Computed values

With DFT (r2SCAN), we obtain for the H-containing (101) twin boundary of NiSi (structure type MnP, H in interstitial positions) (with 0.99 solute atoms per square nanometre) (remark: not checked against measurements; a lower structure may exist) a segregation energy from the same sort of site in bulk NiSi (negative if bound) at the most stable site of -0.79 eV.